## LiSbCr4O8 [Imm2]
PBEsol results
electron band mass: 0.83 m_0